DFT results

PbPtCl6 [F-43m, cubic] / r²SCAN / cell volume per atom 26.4 Å³/atom